DFT results

Q: What does DFT-PBEsol give for lanthanum bismuth aluminum oxide (LaBiAl₂O₆) (space group R32, rhombohedral) (+3% equibiaxial strain in (0001))?
A: The E_strained − E_unstrained is 24.38 meV/atom and the average in-plane normal stress (+ tensile, − compressive) is 11.74 GPa.

Q: What does DFT-r2SCAN give for hafnium tin selenide (HfSn₃Se₈) (space group Cmmm, orthorhombic) (under 1.5 GPa pressure)?
A: The lattice parameter along the a axis is 10.32 Å, the cell parameter along the b axis is 11.32 Å, the length of lattice vector c is 5.213 Å, the ρ_calc is 6.362 g cm⁻³, the average nearest-neighbor distance is 2.788 Å and the mean bond length between the Se site and its 4 nearest neighbours is 2.865 Å.

Task: estimate the rigid-ion Morse (force field) result for strontium titanium tin oxide (Sr₂TiSnO₆) (space group I4/m, tetragonal) (+3% strain along [001], no Poisson relaxation) (remark: doubtful).
Answer: E_strained − E_unstrained 8.489 meV/atom and axial stress under uniaxial loading (tensile positive) 6.731 GPa

Task: estimate the DFT-HSE06 result for a sheet of Sc2SeTe2.
Answer: calculated E_g 1.06 eV

Task: estimate the RPBE result for PbAs₂O₆ (space group P3̄1m, trigonal) (remark: without LO-TO splitting).
Answer: highest Γ-point phonon frequency 663 cm-1

Task: estimate the DFT-PBE result for NiCu intermetallic (space group Pm3̄m, cubic) (remark: doubtful).
Answer: electronic DOS in a window of about ±0.2 eV centered on the Fermi energy 1.264 states/eV per atom and spin polarization near E_F -53.73 %

Q: What does DFT-PBEsol give for ordered BaHf₀.₅Zr₀.₅O₃ (space group Fm3̄m, cubic) (+1% equibiaxial strain in (001))?
A: The E_strained − E_unstrained is 3.078 meV/atom and the average in-plane normal stress (+ tensile, − compressive) is 3.560 GPa.

Q: What does PET-OMAD-S (machine-learned potential) give for indium gallium aluminum phosphide (In₄GaAlP₆) (space group Cm, monoclinic)?
A: The incompressibility is 70 GPa.

Task: estimate the TPSS result for 4H-Au (remark: doubtful: the k-mesh, or the interpolation on it, may be too coarse).
Answer: electronic DOS in a window of about ±0.2 eV centered on the Fermi energy 0.291 states/eV per atom

Q: What does DFT-PBEsol give for strontium iron osmium oxide (Sr₂FeOsO₆) (space group P4/mmm, tetragonal) (ordered P4/mmm structure with 33% unlike-atom pairs)?
A: The spin polarization near E_F is -4.42 %.

Q: What does PET-OMat-S (machine-learned potential) give for copper iron carbide (CuFe₇C₂) (space group P4/mmm, tetragonal) (-0.5% equibiaxial strain in (001))?
A: The volume per atom is 10.6 A^3/atom.

Q: What does DFT-HSE06 give for potassium mercury titanium telluride (K₂HgTiTe₄) (space group I4̄2m, tetragonal) (-4.5% (001) biaxial strain, out-of-plane dimension fixed)?
A: The calculated smallest direct gap is 2.016 eV.

Q: What does DFT-PBEsol give for Cu₄PdNiSn₂ intermetallic (space group Pmm2, orthorhombic) (-2% equibiaxial strain in (001))?
A: The electronic DOS in a window of about ±0.2 eV centered on the Fermi energy is 0.380 states/eV per atom, the E_strained − E_unstrained is 7.465 meV/atom and the average in-plane normal stress (+ tensile, − compressive) is -4.327 GPa.

Task: estimate the DFT-r2SCAN result for NiZnSn₈ intermetallic (space group C222, orthorhombic).
Answer: electronic DOS in a window of about ±0.2 eV centered on the Fermi energy 0.416 states/eV per atom

Task: estimate the DFT-PBE result for ordered Ta₀.₅Nb₀.₅N (space group P6̄m2, hexagonal) (+3% equibiaxial strain in (0001)).
Answer: volume per atom 11.2 A^3/atom

Task: estimate the mBJ result for orthorhombic MgSiN₂ (+1.6% equibiaxial strain in (001)).
Answer: average electron effective mass 0.37 mₑ